{"formula": "the reaction Ir(CH2CHCHCH2)(Cp)* → Ir(CH2CHCCH2)(Cp)* + H* on Ir(211) precovered with 7.7 NH per nm²", "case": "1.82 nm² cell", "xc": "harmonic transition-state theory on RPBE//rev-vdW-DF2", "remark": "the barrier may be too high, as the path starts above the reactants' lowest state; any barrier to entering the layer is left out; may be too fast, as any rise to the separated fragments isn't counted", "log10 of the reaction probability per collision from the gas (300 °C, if the layer doesn't block it)": -21.1}